Simulation summary

alpha-quartz SiO$_{2}$ in P3$_{2}$21, pair made of a native O interstitial and substitutional Zr on the Si site (O$_{\mathrm{i}}$–Zr$_{\mathrm{Si}}$), charge +2, spin 1, about C1 symmetry, nucleus: Si with 4 O at 1.56 to 1.91 Å, 2.76 Å from the atom with the most spin / PBEsol on HSE06 geometries (remark: the isotropic part lacks core polarization) / isotropic hyperfine interaction with the ²⁹Si nucleus -15.4 MHz / anisotropic part b of the silicon-29 hyperfine interaction (where A∥ = a + 2b) -2.78 MHz
gas-phase dissociative ionization e⁻ + B(SMe)3 → B(SMe)2 + SMe⁺ + 2 e⁻ / CCSD(T)//ωB97X-D3(BJ) (remark: not checked against measurements) / E$_{th}$ (thermochemical, 0 K) 13.45 eV